DFT results

A W_Ca center in cubic CaF2 (Fm-3m) (using elemental reference phases for the atomic chemical potentials) was studied in r2SCAN with HSE06 band edges (remark: not checked against measurements), where its E_form (EF at midgap) equals 6.80 eV and its lowest-formation-energy charge state at midgap equals 2 e. A Re_Ge center in tetragonal GeSi3 (P-4m2) (ordered alloy, chemical potentials referenced to the elemental phases) was studied in HSE06 hybrid DFT (remark: a hybrid suits this metal reservoir poorly; not checked against measurements), where its E_form (EF at midgap) equals 2.81 eV, its lowest-formation-energy charge state at midgap equals -1 e, its E_form at the VBM (q = 0) equals 2.93 eV and its E_form at the VBM (q = -1) equals 3.27 eV. A Na_Zr center in orthorhombic O2Zr (Pca2_1) (using elemental reference phases for the atomic chemical potentials) was studied in rev-vdW-DF2 with HSE06 band edges (remark: not checked against measurements), where its E_form (EF at midgap) equals 6.58 eV and its lowest-formation-energy charge state at midgap equals -3 e. Within rev-vdW-DF2 with HSE06 band edges, Hf on W's site in 2H-WSe2 (P63/mmc) (with the pure elements as reservoirs) (remark: not checked against measurements) is found to have an E_form (EF at midgap) of -1.30 eV and a lowest-formation-energy charge state at midgap of -2 e. Within rev-vdW-DF2 with HSE06 band edges, a Li_i center in AsIn (using elemental reference phases for the atomic chemical potentials) (remark: a lower state may be missing; not checked against measurements) is found to have an E_form (EF at midgap) of -1.11 eV and a lowest-formation-energy charge state at midgap of 1 e. Within r2SCAN with HSE06 band edges, a Mo_i center in alpha-AlF3 (R-3c) (using elemental reference phases for the atomic chemical potentials) (remark: a lower state may be missing; an unsure finite-size correction; not checked against measurements) is found to have an E_form (EF at midgap) of 5.98 eV and a lowest-formation-energy charge state at midgap of 2 e. Within r2SCAN+rVV10 with HSE06 band edges, a Mo_i center in h-BN (using elemental reference phases for the atomic chemical potentials) (remark: a lower state may be missing; not checked against measurements) is found to have an E_form (EF at midgap) of 5.01 eV and a lowest-formation-energy charge state at midgap of 0.00 e. Within HSE06 hybrid DFT, a Sc_Mg center in orthorhombic MgO2Zn (Pmc2_1) (ordered alloy, chemical potentials referenced to the elemental phases) (remark: a hybrid suits this metal reservoir poorly; not checked against measurements) is found to have an E_form (EF at midgap) of -2.94 eV, a lowest-formation-energy charge state at midgap of 1 e and an E_form at the VBM (q = +1) of -4.87 eV. Within rev-vdW-DF2 with HSE06 band edges, Zr on Sr's site in cubic SrTiO3 (Pm-3m) (with the pure elements as reservoirs) (remark: not checked against measurements) is found to have an E_form (EF at midgap) of -1.39 eV and a lowest-formation-energy charge state at midgap of 2 e. A Si_i center in zinc-blende CdS (F-43m) (using elemental reference phases for the atomic chemical potentials) was studied in HSE06 hybrid DFT (remark: a lower state may be missing; the guest may have taken a host atom's site; not checked against measurements), where its E_form (EF at midgap) equals 2.15 eV, its lowest-formation-energy charge state at midgap equals 4 e, its E_form at the VBM (q = +4) equals -2.07 eV and its E_form at the VBM (q = +2) equals 0.07 eV. Within rev-vdW-DF2 with HSE06 band edges, a Pb_Ga center in AsGa (using elemental reference phases for the atomic chemical potentials) (remark: not checked against measurements) is found to have an E_form (EF at midgap) of 1.76 eV and a lowest-formation-energy charge state at midgap of 1 e. Within HSE06 hybrid DFT, a Cr_i center in GaP (using elemental reference phases for the atomic chemical potentials) (remark: a lower state may be missing; a hybrid suits this metal reservoir poorly; not checked against measurements) is found to have an E_form (EF at midgap) of 1.78 eV, a lowest-formation-energy charge state at midgap of 1 e, an E_form at the VBM (q = +2) of 0.64 eV, an E_form at the VBM (q = +1) of 0.65 eV and an E_form at the VBM (q = 0) of 2.85 eV. Within rev-vdW-DF2 with HSE06 band edges, a W_Pb center in tetragonal perovskite O3PbTi (using elemental reference phases for the atomic chemical potentials) (remark: not checked against measurements) is found to have an E_form (EF at midgap) of 0.71 eV and a lowest-formation-energy charge state at midgap of 3 e. Within rev-vdW-DF2 with HSE06 band edges, a Pd_i center in AlAs (using elemental reference phases for the atomic chemical potentials) (remark: a lower state may be missing; not checked against measurements) is found to have an E_form (EF at midgap) of 0.88 eV and a lowest-formation-energy charge state at midgap of 0.00 e. Interstitial Na in As2Se3 (C2/m) (with the pure elements as reservoirs) was studied in rev-vdW-DF2 with HSE06 band edges (remark: a lower state may be missing; not checked against measurements), where its E_form (EF at midgap) equals -1.19 eV and its lowest-formation-energy charge state at midgap equals 1 e. A Mo_i center in orthorhombic N5Ta3 (Cmcm) (using elemental reference phases for the atomic chemical potentials) was studied in HSE06 hybrid DFT (remark: a lower state may be missing; a hybrid suits this metal reservoir poorly; not checked against measurements), where its E_form (EF at midgap) equals -0.59 eV, its lowest-formation-energy charge state at midgap equals 4 e, its E_form at the VBM (q = +5) equals -5.87 eV, its E_form at the VBM (q = +4) equals -5.13 eV, its E_form at the VBM (q = +2) equals -2.23 eV and its E_form at the VBM (q = +1) equals -0.39 eV. Within r2SCAN with HSE06 band edges, interstitial W in rutile SnO2 (P42/mnm) (with the pure elements as reservoirs) (remark: a lower state may be missing; an unsure finite-size correction; not checked against measurements) is found to have an E_form (EF at midgap) of -0.15 eV and a lowest-formation-energy charge state at midgap of 4 e. Within rev-vdW-DF2 with HSE06 band edges, a Mo_Al center in monoclinic Al7InN8 (Cm) (ordered alloy, 4b site with 4 N nearest neighbors at an average distance of 1.90 Å, chemical potentials set to those of the pure elements) (remark: not checked against measurements) is found to have an E_form (EF at midgap) of 4.33 eV and a lowest-formation-energy charge state at midgap of 1 e. Within rev-vdW-DF2 with HSE06 band edges, a Cr_Si center in sinoite (N2OSi2) (using elemental reference phases for the atomic chemical potentials) (remark: not checked against measurements) is found to have an E_form (EF at midgap) of 3.10 eV and a lowest-formation-energy charge state at midgap of 0.00 e. Within r2SCAN with HSE06 band edges, C on N's site in wurtzite GaN (P63mc) (with the pure elements as reservoirs) (remark: not checked against measurements) is found to have an E_form (EF at midgap) of 3.25 eV and a lowest-formation-energy charge state at midgap of -1 e. Within rev-vdW-DF2 with HSE06 band edges, Li on Al's site in wurtzite AlN (P63mc) (with the pure elements as reservoirs) (remark: not checked against measurements) is found to have an E_form (EF at midgap) of 3.65 eV and a lowest-formation-energy charge state at midgap of -2 e. Within r2SCAN+rVV10 with HSE06 band edges, B on Mo's site in 2H-MoSe2 (P63/mmc) (with the pure elements as reservoirs) (remark: a lower state may be missing; not checked against measurements) is found to have an E_form (EF at midgap) of 4.87 eV and a lowest-formation-energy charge state at midgap of -1 e. Within r2SCAN with HSE06 band edges, manganese substituting for carbon in 4H-SiC (Wyckoff site 2a, coordination number 4 with Si ligands, mean distance 1.89 Å, each chemical potential equal to the energy per atom of the pure element) (remark: not checked against measurements) is found to have an E_form (EF at midgap) of 5.58 eV and a lowest-formation-energy charge state at midgap of 1 e. Within r2SCAN with HSE06 band edges, a Cr_B center in cubic AsB (F-43m) (using elemental reference phases for the atomic chemical potentials) (remark: not checked against measurements) is found to have an E_form (EF at midgap) of 2.96 eV and a lowest-formation-energy charge state at midgap of 0.00 e. Within r2SCAN with HSE06 band edges, a Na_i center in rhombohedral FOY (R-3m) (using elemental reference phases for the atomic chemical potentials) (remark: a lower state may be missing; not checked against measurements) is found to have an E_form (EF at midgap) of 0.19 eV and a lowest-formation-energy charge state at midgap of 1 e. A Be_Al center in normal spinel Al2MgO4 (using elemental reference phases for the atomic chemical potentials) was studied in r2SCAN with HSE06 band edges (remark: not checked against measurements), where its E_form (EF at midgap) equals 3.24 eV and its lowest-formation-energy charge state at midgap equals -1 e. C on As's site in alpha-As2Te3 (C2/m) (on the 4i site with 3 Te neighbours at a mean 2.67 Å, with the pure elements as reservoirs) was studied in r2SCAN+rVV10 with HSE06 band edges (remark: a lower state may be missing; not checked against measurements), where its E_form (EF at midgap) equals 3.55 eV and its lowest-formation-energy charge state at midgap equals 1 e. Within rev-vdW-DF2 with HSE06 band edges, a Ga_Ba center in rhombohedral BaO3Ti (R3m) (using elemental reference phases for the atomic chemical potentials) (remark: not checked against measurements) is found to have an E_form (EF at midgap) of 4.86 eV and a lowest-formation-energy charge state at midgap of 1 e. Within HSE06 hybrid DFT, a P_i center in bixbyite In2O3 (Ia-3) (using elemental reference phases for the atomic chemical potentials) (remark: a lower state may be missing; an unsure finite-size correction; not checked against measurements) is found to have an E_form (EF at midgap) of -2.91 eV, a lowest-formation-energy charge state at midgap of 5 e and an E_form at the VBM (q = +5) of -9.42 eV. A Hf_Y center in C-type O3Y2 (at the 24d position, 6 × O at ⟨d⟩ = 2.28 Å, all Δμ = 0 relative to the elements) was studied in rev-vdW-DF2 with HSE06 band edges (remark: a lower state may be missing; not checked against measurements), where its E_form (EF at midgap) equals -0.32 eV and its lowest-formation-energy charge state at midgap equals 1 e. A Ti_i center in AlSb (using elemental reference phases for the atomic chemical potentials) was studied in rev-vdW-DF2 with HSE06 band edges (remark: a lower state may be missing; not checked against measurements), where its E_form (EF at midgap) equals 1.39 eV and its lowest-formation-energy charge state at midgap equals 1 e. Interstitial B in HfZrO4 (P-1) (an ordered alloy, with the pure elements as reservoirs) was studied in r2SCAN with HSE06 band edges (remark: a lower state may be missing; not checked against measurements), where its E_form (EF at midgap) equals -0.12 eV and its lowest-formation-energy charge state at midgap equals 3 e.